Simulation summary

| crystal | symmetry | theory | DOS near EF (about ±0.2 eV) [states/eV per atom] |
|---|---|---|---|
| NbTa2N3 | P-62m | RPBE | 0.126 |
| ZrTi2N3 | Immm | DFT-PBEsol | 0.400 |